Calculated properties

r2SCAN predicts that bcc Mo Σ5 (001) twist grain boundary containing Zr (most stable site, solute coverage of 1 atom per 0.99 nm²) has a shortest Zr-Mo distance from the solute of 2.75 Å, a Bader charge of the Zr solute of 1.30 e and a Voronoi volume of the Zr solute of 18.4 Å³.